## amorphous GeO2, reaction Ge-O + H2 → Ge-H + H-O of one molecule with one Ge-O bond, at one 1.76 Å bond picked as typical, with the attacked Ge bonded to 4 O, and the leaving O to 2 Ge at an angle of 126° to the bond, with the molecule beside it, before it reacts
r²SCAN+rVV10 results
remark: a learned potential made the glass
separation between the Ge under attack and the departing O: 1.76 Å
distance from the molecule-derived attacking H to the attacked Ge site: 4.42 Å
distance between the molecule's attacking and transferred hydrogen atoms: 0.75 Å
distance between the leaving-group oxygen and the transferring hydrogen: 3.86 Å